crystal; system; functional; remark; result
aqueous cleavage of the Si-H bond of Si(OSiH3)(SiH3)2-H (a cluster model of silicon's native oxide) by F⁻; 3 further explicit waters, etchant at 1 mol/L, associative path; r²SCAN-D4/SMD//B3LYP-D4; this method missed its lab check; "maximum Gibbs energy rise from the reactants or any minimum to a later transition state at 25 °C 70.0 kJ/mol; decadic logarithm of the Eyring–Polanyi rate per bond in s⁻¹ at 25 °C with etchant at 1 mol dm⁻³ 0.5"
hydrolysis of the Si-Si bond in Si(SiH3)(OH)2-SiH3 (a cluster model of silicon) in aqueous solution; 3 further explicit waters, in pure water, direct path with no adduct; DLPNO-CCSD(T)/CBS//B3LYP-D4 plus ωB97M-V/SMD solvation; this method missed its lab check; "maximum Gibbs energy rise from the reactants or any minimum to a later transition state at 25 °C 100.7 kJ/mol; log₁₀(k_TST/s⁻¹) per bond (pure H₂O, 25 °C) -4.8"
the aqueous cleavage of the Si-H bond of Si(GeH3)3-H (a cluster model of SiGe) by water; 3 further explicit waters, in pure water, associative path; r²SCAN-D4/SMD//B3LYP-D4; this method missed its lab check; "maximum Gibbs energy rise from the reactants or any minimum to a later transition state at 25 °C 119.6 kJ/mol; log₁₀(k_TST/s⁻¹) per bond (pure H₂O, 25 °C) -8.2"
aqueous cleavage of the Si-O bond of SiH2(SiH3)-OH (a cluster model of silicon) by HF2⁻; 3 further explicit waters, etchant at 1 mol/L, associative path; r²SCAN-D4/SMD//B3LYP-D4; this method missed its lab check; "maximum Gibbs energy rise from the reactants or any minimum to a later transition state at 25 °C 48.0 kJ/mol; decadic logarithm of the Eyring–Polanyi rate per bond in s⁻¹ at 25 °C with etchant at 1 mol dm⁻³ 4.4"
aqueous Si-N scission with HF2⁻ as the etching species (Si(CH2SiH3)(OH)2-NHSiH3 cluster for SiCN); 3 further explicit waters, etchant at 1 mol/L, associative path; PBE0-D3(BJ)/SMD//B3LYP-D4; "this method missed its lab check; ωB97M-V's Si-N barriers are far below those from measured etch rates"; "maximum Gibbs energy rise from the reactants or any minimum to a later transition state at 25 °C 68.9 kJ/mol; decadic logarithm of the Eyring–Polanyi rate per bond in s⁻¹ at 25 °C with etchant at 1 mol dm⁻³ 0.7"
aqueous cleavage of the Si-C bond of SiF-CH2 at a corner of the cage Si4(CH2)6, whose other corners bear H (a cluster model of SiC) by water; 3 further explicit waters, in pure water, an alternative to the lowest path found, associative path; PBE0-D3(BJ)/SMD//B3LYP-D4; this method missed its lab check; maximum Gibbs energy rise from the reactants or any minimum to a later transition state at 25 °C 192.8 kJ/mol
HF attack in water that cleaves the Si–O bond of Si(OH)3-OAs(OH)2 (a molecular model of arsenic-doped oxide); 3 further explicit waters, etchant at 1 mol/L, associative path; LC-ωPBE-D3(BJ)/SMD//B3LYP-D4; this method missed its lab check; "maximum Gibbs energy rise from the reactants or any minimum to a later transition state at 25 °C 50.4 kJ/mol; decadic logarithm of the Eyring–Polanyi rate per bond in s⁻¹ at 25 °C with etchant at 1 mol dm⁻³ 4.0"
the aqueous cleavage of the Si-C bond of Si(OH)3-C2H5 (a cluster model of a low-k film, as made or after a plasma) by water; 3 further explicit waters, in pure water, an alternative to the lowest path found, direct path with no adduct; r²SCAN-D4/SMD//B3LYP-D4; this method missed its lab check; maximum Gibbs energy rise from the reactants or any minimum to a later transition state at 25 °C 184.4 kJ/mol
hydrolysis of the Si–H bond of the silicon cluster model SiH(SiH3)2-H in water; 2 further explicit waters, in pure water, direct path with no adduct; LC-ωPBE-D3(BJ)/SMD//B3LYP-D4; this method missed its lab check; "maximum Gibbs energy rise from the reactants or any minimum to a later transition state at 25 °C 148.6 kJ/mol; log₁₀(k_TST/s⁻¹) per bond (pure H₂O, 25 °C) -13.2"
silicon nitride wet-etch step in which water, aided by HF, cleaves the Si-N bond of the model cluster Si(NH2)3-NHSiH3 in aqueous solution; 3 further explicit waters, etchant at 1 mol/L, associative path; ωB97M-V/C-PCM//B3LYP-D4; "this method missed its lab check; ωB97M-V's Si-N barriers are far below those from measured etch rates"; "maximum Gibbs energy rise from the reactants or any minimum to a later transition state at 25 °C 34.3 kJ/mol; decadic logarithm of the Eyring–Polanyi rate per bond in s⁻¹ at 25 °C with etchant at 1 mol dm⁻³ 6.8"
aqueous cleavage of the Si-N bond of SiH-NH at a corner of the cage Si4(NH)6, whose other corners bear H (a cluster model of silicon nitride) by water; 3 further explicit waters, in pure water, an alternative to the lowest path found, direct path with no adduct; PBE0-D3(BJ)/SMD//B3LYP-D4; "this method missed its lab check; ωB97M-V's Si-N barriers are far below those from measured etch rates"; maximum Gibbs energy rise from the reactants or any minimum to a later transition state at 25 °C 71.4 kJ/mol
Si-N bond-breaking step in wet etching of SiCN (modeled by the Si(OH)3-NHSi(CH3)3 cluster) by liquid water; 3 further explicit waters, in pure water, associative path; LC-ωPBE-D3(BJ)/SMD//B3LYP-D4; "this method missed its lab check; ωB97M-V's Si-N barriers are far below those from measured etch rates"; "maximum Gibbs energy rise from the reactants or any minimum to a later transition state at 25 °C 81.5 kJ/mol; log₁₀(k_TST/s⁻¹) per bond (pure H₂O, 25 °C) -1.5"
Si–C cleavage reaction of Si(OH)3-CH2SiH3 (a cluster modeling SiC or SiCO) with HF in water; 3 further explicit waters, etchant at 1 mol/L, dissociative path; DLPNO-CCSD(T)/CBS//B3LYP-D4 plus ωB97M-V/SMD solvation; this method missed its lab check; "maximum Gibbs energy rise from the reactants or any minimum to a later transition state at 25 °C 166.7 kJ/mol; decadic logarithm of the Eyring–Polanyi rate per bond in s⁻¹ at 25 °C with etchant at 1 mol dm⁻³ -16.4"
cleavage of the In–P bond by HCl in water for the InCl2(H2O)-PH2 cluster model of InP; 3 further explicit waters, etchant at 1 mol/L, its parts already together, a path on which the metal first binds the new group; ωB97M-V/SMD//B3LYP-D4; "this method missed its lab check; the metal has fewer neighbors than in many solids, so may react far more easily than its film; the metal may hold too few waters; ωB97M-V's barriers on metals are below measured ones"; "maximum Gibbs energy rise from the reactants or any minimum to a later transition state at 25 °C 49.0 kJ/mol; log10 of the pseudo-first-order Eyring rate constant per bond in s⁻¹ at 25 °C and 1 mol/L preassociated etchant 4.2"
two-HF pathway for Si–N cleavage of the silicon nitride model cluster Si(NHSiH3)3-NH2 in water; 3 further explicit waters, etchant at 1 mol/L, its parts already together, associative path; LC-ωPBE-D3(BJ)/SMD//B3LYP-D4; "this method missed its lab check; ωB97M-V's Si-N barriers are far below those from measured etch rates"; "maximum Gibbs energy rise from the reactants or any minimum to a later transition state at 25 °C 32.3 kJ/mol; log10 of the pseudo-first-order Eyring rate constant per bond in s⁻¹ at 25 °C and 1 mol/L preassociated etchant 7.1"
acid attack by aqueous H3O⁺ on the silicon nitride model cluster Si(NH2)2F-NHSiH3 with hydrolysis of its Si–N bond; 6 further explicit waters, etchant at 1 mol/L, associative path; ωB97M-V/SMD//B3LYP-D4; "this method missed its lab check; probably overstates the barrier, as another protonated group would leave first; ωB97M-V's Si-N barriers are far below those from measured etch rates"; "maximum Gibbs energy rise from the reactants or any minimum to a later transition state at 25 °C 31.4 kJ/mol; decadic logarithm of the Eyring–Polanyi rate per bond in s⁻¹ at 25 °C with etchant at 1 mol dm⁻³ 7.3"
the aqueous cleavage of the Ge-H bond of Ge(SiH3)3-H (a cluster model of SiGe) by HF2⁻; 3 further explicit waters, etchant at 1 mol/L, direct path with no adduct; ωB97M-V/SMD//B3LYP-D4; "this method missed its lab check; ωB97M-V's barriers for Ge and SiGe are far above those from measured etch rates"; "maximum Gibbs energy rise from the reactants or any minimum to a later transition state at 25 °C 138.9 kJ/mol; decadic logarithm of the Eyring–Polanyi rate per bond in s⁻¹ at 25 °C with etchant at 1 mol dm⁻³ -11.5; log k2 (Eyring, per bond, k2 in M⁻¹ s⁻¹, 25 °C, infinite dilution) -11.5"
the aqueous cleavage of the Si-O bond of Si(OH)2-O in the ring Si(OH)2O(SiH2O) (a cluster model of strained SiO2) by HF2⁻; 3 further explicit waters, etchant at 1 mol/L, associative path; r²SCAN-D4/SMD//B3LYP-D4; this method missed its lab check; "maximum Gibbs energy rise from the reactants or any minimum to a later transition state at 25 °C 12.0 kJ/mol; decadic logarithm of the Eyring–Polanyi rate per bond in s⁻¹ at 25 °C with etchant at 1 mol dm⁻³ 10.7"
aqueous cleavage of the Si-O bond of Si(OSi(OH)3)2(OH)-OSi(OH)3 (a cluster model of SiO2) by F⁻; 3 further explicit waters, etchant at 1 mol/L, associative path; ωB97M-V/C-PCM//B3LYP-D4; this method missed its lab check; "maximum Gibbs energy rise from the reactants or any minimum to a later transition state at 25 °C 57.6 kJ/mol; decadic logarithm of the Eyring–Polanyi rate per bond in s⁻¹ at 25 °C with etchant at 1 mol dm⁻³ 2.7"
aqueous cleavage of the Si-F bond of Si(SiH3)3-F (a cluster model of silicon after a halogen's etch) by water (helped by NH4⁺); 3 further explicit waters, etchant at 1 mol/L, direct path with no adduct; r²SCAN-D4/SMD//B3LYP-D4; this method missed its lab check; "maximum Gibbs energy rise from the reactants or any minimum to a later transition state at 25 °C 73.7 kJ/mol; decadic logarithm of the Eyring–Polanyi rate per bond in s⁻¹ at 25 °C with etchant at 1 mol dm⁻³ -0.1"
rupture of the silicon–oxygen bond of the low-k organosilicate model compound Si(OSiH3)2(CH3)-OSiH3 by the combined action of HF and H3O⁺ in an aqueous medium; 3 further explicit waters, etchant at 1 mol/L, its parts already together, an alternative to the lowest path found, associative path; ωB97M-V/SMD//B3LYP-D4; this method missed its lab check; maximum Gibbs energy rise from the reactants or any minimum to a later transition state at 25 °C 85.3 kJ/mol
aqueous cleavage of the Si-Si bond of SiH-Si across the dimer of a nine-atom cage cut from Si(100) and capped with H (a cluster model of silicon) by HF; 3 further explicit waters, etchant at 1 mol/L, direct path with no adduct; r²SCAN-D4/SMD//B3LYP-D4; "this method missed its lab check; rough, as its top isn't a saddle"; "maximum Gibbs energy rise from the reactants or any minimum to a later transition state at 25 °C 95.7 kJ/mol; decadic logarithm of the Eyring–Polanyi rate per bond in s⁻¹ at 25 °C with etchant at 1 mol dm⁻³ -4.0"
the aqueous oxidation of the Ge-H bond of Ge(SiH3)F2-H (a cluster model of SiGe) by HO2⁻; 3 further explicit waters, etchant at 1 mol/L, an alternative to the lowest path found, multistep oxidation; LC-ωPBE-D3(BJ)/SMD//B3LYP-D4; "this method missed its lab check; ωB97M-V's barriers for Ge and SiGe are far above those from measured etch rates"; maximum Gibbs energy rise from the reactants or any minimum to a later transition state at 25 °C 167.0 kJ/mol
Si–N bond scission by N(CH3)4⁺/OH⁻ in water for the SiF3-NHSiH3 cluster model of silicon nitride; 3 further explicit waters, etchant at 1 mol/L, its parts already together, associative path; ωB97M-V/C-PCM//B3LYP-D4; "this method missed its lab check; ωB97M-V's Si-N barriers are far below those from measured etch rates"; "maximum Gibbs energy rise from the reactants or any minimum to a later transition state at 25 °C 65.9 kJ/mol; log10 of the pseudo-first-order Eyring rate constant per bond in s⁻¹ at 25 °C and 1 mol/L preassociated etchant 1.2"